r2SCAN with HSE06 band edges predicts that interstitial Ge in CdGeN2 (Pna21) (remark: further charges may be stable) has a number of unpaired spins in charge state +4 of 0.00, a number of unpaired spins in charge state +3 of 1, a number of unpaired spins in charge state +2 of 0.00 and a number of unpaired spins in charge state +1 of 1.
r2SCAN with HSE06 band edges predicts that a carbon-for-nitrogen substitution in monoclinic Al7BN8 (Cm) (2a site at (0.42, 0, 0.67)) (remark: further charges may be stable) has a number of unpaired spins in charge state +3 of 0.00, a number of unpaired spins in charge state +2 of 1, a number of unpaired spins in charge state 0 of 1 and a number of unpaired spins in charge state -1 of 0.00.
r2SCAN with HSE06 band edges gives a nitrogen-for-oxygen substitution in rock salt calcium oxide a number of unpaired spins in charge state +1 of 2, a number of unpaired spins in charge state 0 of 1 and a number of unpaired spins in charge state -1 of 0.00.
r2SCAN+rVV10 with HSE06 band edges predicts that a magnesium-for-gallium substitution in monoclinic Ga2TeS2 (Cc) (4a site at (0.15, 0.41, 0.48)) (remark: further charges may be stable) has a number of unpaired spins in charge state 0 of 1 and a number of unpaired spins in charge state -1 of 0.00.
r2SCAN with HSE06 band edges predicts that a hafnium interstitial in monoclinic Hf3O3N2 (Cm) has a number of unpaired spins in charge state -4 of 0.00.
r2SCAN with HSE06 band edges predicts that Ba vacancy in BaS2O7 (P-1) (site 1h at 0.5 0.5 0.5) (remark: further charges may be stable; From another starting structure this defect rearranged the whole cell, so a lower form exists, its energies are upper limits, and its levels may be wrong) has a number of unpaired spins in charge state -1 of 1 and a number of unpaired spins in charge state -2 of 0.00.
r2SCAN with HSE06 band edges gives a fluorine-for-oxygen substitution in triclinic Cu2WO4 (P-1) (Wyck. 2i, x/a = 0.49, y/b = 0.45, z/c = 0.66) a number of unpaired spins in charge state +1 of 0.00, a number of unpaired spins in charge state 0 of 1 and a number of unpaired spins in charge state -1 of 0.00.
r2SCAN+rVV10 with HSE06 band edges gives a nickel-for-indium substitution in monoclinic BiInTeS2 (P2_1/m) (remark: further charges may be stable) a number of unpaired spins in charge state +3 of 0.00, a number of unpaired spins in charge state +1 of 0.00, a number of unpaired spins in charge state -1 of 2 and a number of unpaired spins in charge state -2 of 1.
r2SCAN with HSE06 band edges predicts that interstitial hydrogen in monoclinic YCo3O6 (C2/m) has a number of unpaired spins in charge state +1 of 0.00, a number of unpaired spins in charge state 0 of 1 and a number of unpaired spins in charge state -1 of 0.00.
r2SCAN with HSE06 band edges gives a chromium-for-scandium substitution in triclinic Au3ScO6 (P-1) a number of unpaired spins in charge state +1 of 2 and a number of unpaired spins in charge state 0 of 3.
r2SCAN with HSE06 band edges predicts that C on O's site in Nb9O21(PO4) (I-4) (site 8g at 0.05 0.12 -0.0) (remark: By its imaginary polar vibration the perfect crystal would distort at 0 K, and these numbers are for the undistorted form) has a number of unpaired spins in charge state +4 of 0.00, a number of unpaired spins in charge state +2 of 0.00, a number of unpaired spins in charge state +1 of 1 and a number of unpaired spins in charge state -2 of 0.00.
r2SCAN with HSE06 band edges gives a fluorine-for-sulfur substitution in tetragonal MgBeS2 (I-42d) a number of unpaired spins in charge state +1 of 0.00, a number of unpaired spins in charge state 0 of 1 and a number of unpaired spins in charge state -1 of 0.00.
r2SCAN with HSE06 band edges predicts that an antimony-for-tellurium substitution in hexagonal BaGeTeO6 (P-6c2) (remark: further charges may be stable) has a number of unpaired spins in charge state 0 of 1 and a number of unpaired spins in charge state -1 of 0.00.
r2SCAN with HSE06 band edges gives a missing lanthanum atom in tetragonal Li5La5Si4N12 (P-4b2) (Wyckoff 2d, x = 0, y = 0.5, z = 0.5) a number of unpaired spins in charge state -1 of 2, a number of unpaired spins in charge state -2 of 1 and a number of unpaired spins in charge state -3 of 0.00.
r2SCAN with HSE06 band edges predicts that a titanium-for-tin substitution in cassiterite (tin dioxide) has a number of unpaired spins in charge state +1 of 1 and a number of unpaired spins in charge state 0 of 0.00.
r2SCAN with HSE06 band edges gives a nitrogen-for-sulfur substitution in tetragonal Mg2Zn3SeS4 (I-4m2) (Wyckoff 4f, x = 0, y = 0.5, z = 0.64) a number of unpaired spins in charge state +2 of 1, a number of unpaired spins in charge state +1 of 0.00, a number of unpaired spins in charge state 0 of 1 and a number of unpaired spins in charge state -1 of 0.00.
r2SCAN with HSE06 band edges predicts that S on F's site in Ba3Sc(CO3)F7 (Cmcm) (site 16h at 0.12 0.24 0.5) (remark: further charges may be stable) has a number of unpaired spins in charge state +3 of 0.00, a number of unpaired spins in charge state +2 of 1, a number of unpaired spins in charge state +1 of 0.00, a number of unpaired spins in charge state 0 of 1 and a number of unpaired spins in charge state -1 of 0.00.
r2SCAN with HSE06 band edges gives a carbon-for-oxygen substitution in monoclinic SrAl4O7 (strontium dialuminate) (C2/c) (crystallographic site 8f, atomic coordinates (0.19, 0.45, 0.1)) a number of unpaired spins in charge state +4 of 0.00, a number of unpaired spins in charge state +3 of 1, a number of unpaired spins in charge state +2 of 0.00, a number of unpaired spins in charge state +1 of 1, a number of unpaired spins in charge state 0 of 0.00 and a number of unpaired spins in charge state -1 of 1.
r2SCAN with HSE06 band edges predicts that a cadmium interstitial in orthorhombic CdZnS2 (Pmc2_1) (remark: further charges may be stable) has a number of unpaired spins in charge state +2 of 0.00, a number of unpaired spins in charge state +1 of 1 and a number of unpaired spins in charge state 0 of 0.00.
r2SCAN with HSE06 band edges predicts that a fluorine-for-oxygen substitution in cubic Ca6HfO8 (Fm-3m) (site multiplicity 24, Wyckoff letter e, coordinates 0.22 0 0) (remark: further charges may be stable) has a number of unpaired spins in charge state +1 of 0.00 and a number of unpaired spins in charge state 0 of 1.
r2SCAN+rVV10 with HSE06 band edges gives La on Pb's site in PbIBr (Pnma) (remark: further charges may be stable) a number of unpaired spins in charge state +1 of 0.00 and a number of unpaired spins in charge state 0 of 1.
r2SCAN with HSE06 band edges predicts that Ag on Mg's site in Ag2MgSnS4 (P-42m) has a number of unpaired spins in charge state 0 of 1 and a number of unpaired spins in charge state -1 of 0.00.
r2SCAN with HSE06 band edges gives interstitial hydrogen in orthorhombic Ta2Ni3S8 (Pbam) (remark: further charges may be stable) a number of unpaired spins in charge state +1 of 0.00 and a number of unpaired spins in charge state 0 of 1.
r2SCAN with HSE06 band edges predicts that an iron-for-copper substitution in monoclinic YCuTeS (P2_1/c) (remark: further charges may be stable) has a number of unpaired spins in charge state +2 of 5, a number of unpaired spins in charge state +1 of 4 and a number of unpaired spins in charge state 0 of 3.